Simulation summary

r2SCAN predicts that interstitial H in Zr6N (space group P-31m) has a H binding energy (one added atom) of 0.86 eV, an excess volume of the cell with one added H atom over the pristine cell of 2.2 Å³ and a H-induced change in net cell magnetic moment (one atom added) of 0.00 Bohr magnetons.

r²SCAN+rVV10 predicts that a H interstitial defect (Hᵢ) in luzonite-type In₀.₇₅Ga₀.₂₅As (space group P4̄3m) has a H binding energy (one added atom) of -1.53 eV, an excess volume of the cell with one added H atom over the pristine cell of 17.9 Å³ and a H-induced change in net cell magnetic moment (one atom added) of 0.00 Bohr magnetons.

r2SCAN predicts that a H interstitial defect (Hᵢ) in Nb₃Ge₂ (space group P4/mbm) has a H binding energy (one added atom) of 0.10 eV, an excess volume of the cell with one added H atom over the pristine cell of 1.7 Å³ and a H-induced change in net cell magnetic moment (one atom added) of 0.00 Bohr magnetons.

r2SCAN gives a H interstitial defect (Hᵢ) in Ti₂AlN MAX phase a H binding energy (one added atom) of -0.02 eV, an excess volume of the cell with one added H atom over the pristine cell of 1.4 Å³ and a H-induced change in net cell magnetic moment (one atom added) of 0.00 Bohr magnetons.

r2SCAN predicts that a H interstitial defect (Hᵢ) in Pd₆Al₅ (space group Immm) has a H binding energy (one added atom) of -0.56 eV, an excess volume of the cell with one added H atom over the pristine cell of 3.3 Å³ and a H-induced change in net cell magnetic moment (one atom added) of 0.00 Bohr magnetons.

r2SCAN predicts that a H interstitial defect (Hᵢ) in Ba₂ZnGa (space group P2₁/m) has a H binding energy (one added atom) of 0.64 eV, an excess volume of the cell with one added H atom over the pristine cell of 2.5 Å³ and a H-induced change in net cell magnetic moment (one atom added) of -0.36 Bohr magnetons.

r2SCAN predicts that interstitial H in ScPdPt6 (space group P4/mmm) has a H binding energy (one added atom) of -0.30 eV, an excess volume of the cell with one added H atom over the pristine cell of 4.2 Å³ and a H-induced change in net cell magnetic moment (one atom added) of 0.00 Bohr magnetons.

revTPSS predicts that interstitial H in CaAgIn4 (space group Cmcm) (remark: in a cell of 24 atoms) has a H binding energy (one added atom) of -0.66 eV and an excess volume of the cell with one added H atom over the pristine cell of 5.2 Å³.

r2SCAN gives a H interstitial defect (Hᵢ) in Tb₂Pd₃Al₉ (space group Cmcm) (remark: 4f moments left out) a H binding energy (one added atom) of -0.42 eV, an excess volume of the cell with one added H atom over the pristine cell of 2.3 Å³ and a H-induced change in net cell magnetic moment (one atom added) of 0.00 Bohr magnetons.

r2SCAN gives a H interstitial defect (Hᵢ) in Y₂NiIn₈ (space group P4/mmm) a H binding energy (one added atom) of -0.71 eV, an excess volume of the cell with one added H atom over the pristine cell of 5.9 Å³ and a H-induced change in net cell magnetic moment (one atom added) of 0.00 Bohr magnetons.

r2SCAN predicts that interstitial H in SrMg6Si2 (space group P4/mmm) has a H binding energy (one added atom) of -0.03 eV, an excess volume of the cell with one added H atom over the pristine cell of 1.4 Å³ and a H-induced change in net cell magnetic moment (one atom added) of 0.00 Bohr magnetons.

r2SCAN gives a H interstitial defect (Hᵢ) in ZrPdIn₂ (space group Cmcm) (remark: in a cell of 16 atoms) a H binding energy (one added atom) of 0.06 eV and an excess volume of the cell with one added H atom over the pristine cell of 1.7 Å³.

r2SCAN gives interstitial H in HfZr5N4 (space group C2/m) a H binding energy (one added atom) of 0.87 eV, an excess volume of the cell with one added H atom over the pristine cell of -0.4 Å³ and a H-induced change in net cell magnetic moment (one atom added) of 0.00 Bohr magnetons.

r2SCAN gives a H interstitial defect (Hᵢ) in K₂PtIn (space group R3m) a H binding energy (one added atom) of 0.25 eV, an excess volume of the cell with one added H atom over the pristine cell of 10.8 Å³ and a H-induced change in net cell magnetic moment (one atom added) of 0.00 Bohr magnetons.

r2SCAN gives a H interstitial defect (Hᵢ) in TaV₅C₄ (space group C2/m) a H binding energy (one added atom) of 0.66 eV, an excess volume of the cell with one added H atom over the pristine cell of 0.7 Å³ and a H-induced change in net cell magnetic moment (one atom added) of 0.00 Bohr magnetons.

r2SCAN predicts that a H interstitial defect (Hᵢ) in LiCoGa₅ (space group P4/mmm) has a H binding energy (one added atom) of -0.51 eV, an excess volume of the cell with one added H atom over the pristine cell of 3.9 Å³ and a H-induced change in net cell magnetic moment (one atom added) of 0.00 Bohr magnetons.

r2SCAN predicts that interstitial H in BaPtGe2 (space group Cmcm) has a H binding energy (one added atom) of 0.11 eV, an excess volume of the cell with one added H atom over the pristine cell of 2.0 Å³ and a H-induced change in net cell magnetic moment (one atom added) of 0.00 Bohr magnetons.

r2SCAN gives a H interstitial defect (Hᵢ) in ZrCuSiAs-type LaMnAsO a H binding energy (one added atom) of -0.82 eV, an excess volume of the cell with one added H atom over the pristine cell of 1.5 Å³ and a H-induced change in net cell magnetic moment (one atom added) of 1 Bohr magnetons.

r²SCAN+rVV10 gives a H interstitial defect (Hᵢ) in InTe₅ (space group Cm) a H binding energy (one added atom) of -0.23 eV, an excess volume of the cell with one added H atom over the pristine cell of 16.7 Å³ and a H-induced change in net cell magnetic moment (one atom added) of 0.00 Bohr magnetons.

r²SCAN+rVV10 predicts that interstitial H in Cs5Bi4 (space group C2/m) has a H binding energy (one added atom) of -0.20 eV, an excess volume of the cell with one added H atom over the pristine cell of 14.6 Å³ and a H-induced change in net cell magnetic moment (one atom added) of 0.65 Bohr magnetons.

LDA predicts that a H interstitial defect (Hᵢ) in Ni₂Si₃ (space group P6₃/mmc) has a H binding energy (one added atom) of -0.58 eV, an excess volume of the cell with one added H atom over the pristine cell of 3.3 Å³ and a H-induced change in net cell magnetic moment (one atom added) of 0.00 Bohr magnetons.

r²SCAN+rVV10 predicts that a H interstitial defect (Hᵢ) in Cu₃SbTe₄ (space group I4̄2m) has a H binding energy (one added atom) of -0.93 eV, an excess volume of the cell with one added H atom over the pristine cell of 0.2 Å³ and a H-induced change in net cell magnetic moment (one atom added) of 0.00 Bohr magnetons.

r2SCAN predicts that a H interstitial defect (Hᵢ) in ordered Hf₀.₇₅Zr₀.₂₅N (space group P6₃/mmc) has a H binding energy (one added atom) of -0.52 eV, an excess volume of the cell with one added H atom over the pristine cell of 2.5 Å³ and a H-induced change in net cell magnetic moment (one atom added) of 0.00 Bohr magnetons.

r2SCAN gives a H interstitial defect (Hᵢ) in ScWSi (space group Pnma) a H binding energy (one added atom) of 0.74 eV, an excess volume of the cell with one added H atom over the pristine cell of 0.7 Å³ and a H-induced change in net cell magnetic moment (one atom added) of 0.00 Bohr magnetons.